DFT results

DFT (PBEsol) gives orthorhombic ordered NiGe0.25Si0.75 [Pmc21, No. 26] a density of states N(E) averaged over approximately EF ± 0.4 eV of 0.277 states/eV per atom.
DFT (PBEsol) predicts that orthorhombic Ru5CuAl6 [Cmmm, No. 65] (-3.6% uniaxial strain along [001]) has a density of states N(E) averaged over approximately EF ± 0.4 eV of 0.496 states/eV per atom, a strain energy per atom of 13.97 meV/atom and a stress along the uniaxial loading direction (positive for tension) of -9.802 GPa.
PBE+D3(BJ) predicts that AlBP2 [P3m1] has a density of states N(E) averaged over approximately EF ± 0.4 eV of 0.306 states/eV per atom.
DFT (r2SCAN) gives monoclinic In2B4N3P3 [Cm, No. 8] a density of states N(E) averaged over approximately EF ± 0.4 eV of 0.161 states/eV per atom.
DFT (PBE) gives trigonal Zr5HfCN5 [P3m1, No. 156] a density of states N(E) averaged over approximately EF ± 0.4 eV of 0.288 states/eV per atom.
DFT (PBEsol) predicts that hexagonal TiCo6Ge4Si2 [P-6m2, No. 187] has a density of states N(E) averaged over approximately EF ± 0.4 eV of 0.752 states/eV per atom.
DFT (PBE) predicts that hexagonal KYAu10 [P6/mmm, No. 191] has a density of states N(E) averaged over approximately EF ± 0.4 eV of 0.388 states/eV per atom.
DFT (PBEsol) predicts that Zr3C2N [P-31m] has a density of states N(E) averaged over approximately EF ± 0.4 eV of 0.324 states/eV per atom and an energy relative to the P6322 ordering of 5.254 meV/atom.